Computed values

amorphous mixed oxide of indium, gallium and zinc in the atomic proportions 1:1:2, O atom (bonded to 1 Ga and 2 Zn; 3.33 Å from the defect) at interstitial H (charge +1; as a hydroxyl; nearest metals Zn at 2.4 Å, Zn at 2.6 Å, Zn at 2.8 Å, Ga at 2.9 Å and In at 3.0 Å) by r2SCAN meta-GGA (remark: not checked against measurements; a learned potential made the glass; includes a lasting rearrangement of the glass; without the cell's charged background, about 0.2 eV higher per unit of positive charge; with the core hole its sign may differ) → initial-state O 1s core-level binding energy shift relative to the O average in the defect-free film -0.35 eV, ΔE_B(O 1s, initial state) with respect to the same site in the defect-free cell -0.05 eV
amorphous In-Ga-Zn oxide (In:Ga:Zn = 3:2:1), In atom (bonded to 6 O; 3.31 Å from the defect) at interstitial H (charge -1; as H on metal; nearest metals In at 1.8 Å, In at 1.9 Å, Zn at 3.0 Å, In at 3.2 Å and Ga at 3.2 Å) by LAK on r²SCAN geometries (remark: such values missed their lab check, which had only other elements; a learned potential made the glass; usually not the lowest form at this charge; includes a lasting rearrangement of the glass; the sign means little, as η is near 1) → C_Q(¹¹⁵In) -298 MHz
IGZO (P2/m), W substitutional on In, Ga and Zn ordered in rows, charge +1, spin 1, on the In site with 6 O at a mean 2.19 Å, about C2h symmetry, nucleus: O with 1 Ga at 1.99 Å, 1 W at 2.12 Å and 2 In at 2.24 Å, 2.12 Å from the atom with the most spin, mean of 2 alike by r²SCAN on HSE06 geometries (remark: sensitive to the k-mesh; in a test radical the isotropic part was over 25% off the all-electron value) → isotropic hyperfine interaction with the oxygen-17 nucleus -4.98 MHz, ¹⁷O dipolar hyperfine coupling T (A∥ = a_iso + 2T) 1.27 MHz
SiH₂I adsorbed on the Br-precovered Si-terminated C54-TiSi₂(111) surface (8.8 Br/nm²), 1.36 nm² cell by rev-vdW-DF2 (remark: the surface itself rearranges; an adsorbed state may be short-lived; the layer has a lower arrangement that the search missed; the search may have missed a lower arrangement of the layer; may include a further rebuilding of the surface; the layer is metastable) → shortest silicon-silicon bond from adsorbate to surface 2.40 Å, length of the Si–H bond in the adsorbed state 1.49 Å, length of the Si–I bond in the adsorbed state 2.47 Å